GaBP$_{2}$ (P$\bar{4}$m2, #115), at the lattice parameters of InBP$_{2}$ / MACE-MPA-0 (machine-learned potential) / shear modulus (Hill average) 35.68 GPa / Young's modulus (Hill average) 85.82 GPa / elastic constant C11 111.3 GPa / elastic constant C12 9.87 GPa / elastic constant C13 27.64 GPa / elastic constant C33 81.19 GPa
InGaSbAs (R3m, #160) / SevenNet-0 (machine-learned potential) / energy of formation -0.20 eV per atom
Ag$_{2}$ClBr (R$\bar{3}$m, #166) / PBE / lattice constant a 4.054 Å / lattice constant c 19.76 Å / density 5.864 g/cm³ / mean distance to the nearest neighbour 2.845 Å / shortest distance from Cl to its first shell of neighbours 2.828 Å / longest distance from Cl to its first shell of neighbours 2.828 Å
CSiO4 (P63) / SevenNet-0 (machine-learned potential) / energy of formation -1.82 eV per atom
ruthenium monosilicide (P4/nmm, #129) / PET-OMAD-S (machine-learned potential) / volume 13.0 Å³ per atom
ruthenium nickel silicide (Ru$_{2}$NiSi$_{6}$) (P$\bar{3}$m1, #164) / PBE / density 5.406 g/cm³ / mean distance to the nearest neighbour 2.406 Å / lattice constant a 3.879 Å / lattice constant c 10.12 Å / mean distance from the Ru site to its 8 nearest neighbours 2.462 Å
ScBN$_{2}$ (C2/m, #12), (001) in-plane biaxial strain of +1.2% / SevenNet-l3i5 (machine-learned potential) / volume 9.6 Å³ per atom
InAl$_{3}$NAs$_{3}$ (Cm, #8), (001) in-plane biaxial strain of +3% / HSE06@PBE / calculated smallest direct gap 1.024 eV